According to r²SCAN, Ag6CuF12 (R-3) has a nearest-neighbour bond length d(Cu–F) of 1.91 angstrom and a nearest-neighbour bond length d(Ag–F) of 2.16 angstrom.